Calculations on an O vacancy with added F near the interface of Si4O5N2 on Si(001) (1.5 Å into the amorphous Si4O5N2 from interface 1) with HSE06 (remark: one site in one model; the passivant doesn't stay bonded at the defect; not checked against measurements) yield a F binding energy with respect to the isolated atom, Fermi energy at the conduction-band edge of Si (positive if binding is favourable) of 4.39 eV. With HISS, we obtain for a regular Si-Si bond with added F near the interface of SiO2 on Si0.75Ge0.25(001) strained to Si (1.5 Å deep in Si0.75Ge0.25, measured from interface 1) (remark: one site in one model; the passivant doesn't stay bonded at the defect; the defect moves or rebonds away from this site; not checked against measurements) an energy cost of removing the bound F as a free atom with the Fermi energy at the valence band edge Ev of Si0.75Ge0.25 of 4.65 eV. With HISS, we obtain for V_O+F near the interface of the Al-doped HfO2/SiO2 stack on Si(001) (0.5 Å into the amorphous SiO2 from interface 2, the first interface of SiO2 with HfO2) (remark: one site in one model; not checked against measurements) a binding energy Eb referenced to an isolated F atom, positive for a bound state, with the defect charge unchanged at 0 of 3.49 eV. With HSE06, we obtain for N on O's site with added F near the interface of amorphous SiO2 on amorphous InGaZnO4 (model 2) (1.5 Å into the amorphous InGaZnO4 from interface 1) (remark: one site in one model; the defect moves or rebonds away from this site; an unsure charge correction; its depth differs with its charge; not checked against measurements) a binding energy Eb referenced to an isolated F atom, positive for a bound state, with the defect charge unchanged at +3 of 4.25 eV. Calculations on a carbon dangling bond (three silicon neighbors) with added fluorine near the interface between SiO2 and the polar faces of 4H-SiC (model 2) (0.9 Å deep in 4H-SiC, interface 2, C-face (000-1) 4H-SiC/SiO2) with HSE06 (remark: one site in one model; the site was built around H, so may be tight; a lower structure may be missing; not checked against measurements) yield a binding energy Eb referenced to an isolated F atom, positive for a bound state, with the defect charge unchanged at 0 of 3.52 eV, a BE vs. free F atom (EF at 4H-SiC VB edge, positive = bound) of 3.52 eV, a binding energy with respect to free atomic fluorine for a mid-gap Fermi level in 4H-SiC (positive means favourable) of 3.52 eV and a binding energy with respect to free atomic fluorine for a Fermi level at the 4H-SiC conduction-band edge (positive means favourable) of 2.09 eV. Calculations on an N vacancy complexed with added fluorine near the interface of a Si3N4 film with its Si(001) substrate (d_int = 2.1 Å (in a-Si3N4, from interface #1)) with HISS (remark: one site in one model; a lower state of another sort isn't counted; includes a wider rearrangement of the stack; the defect moves or rebonds away from this site; not checked against measurements) yield a binding energy relative to an isolated F atom with the Fermi level at the Si valence band maximum (positive = bound) of 7.31 eV and a binding energy relative to an isolated F atom with the Fermi level at Si midgap (positive = bound) of 8.01 eV. With HISS, we obtain for the oxygen vacancy complexed with fluorine in the vicinity of the interface of amorphous Al2O3 with bixbyite-type In2O3(001) (d_int = 0.0 Å (in a-Al2O3, from interface #2)) (remark: one site in one model; a nearby site is lower; a lower state of another sort isn't counted; not checked against measurements) a binding energy Eb referenced to an isolated F atom, positive for a bound state, with the defect charge unchanged at +1 of 6.37 eV. Calculations on an N dangling bond (backed by three Ga) with added F near the interface of Al2O3 on GaN(0001) (1.2 Å into the GaN from interface 2, the N face, (000-1), of GaN against Al2O3) with HSE06 (remark: one site in one model; the site was built around H, so may be tight; a lower structure may be missing; not checked against measurements) yield a binding energy Eb referenced to an isolated F atom, positive for a bound state, with the defect charge unchanged at 0 of 2.64 eV and an energy cost of removing the bound F as a free atom with the Fermi energy at the valence band edge Ev of GaN of 2.64 eV.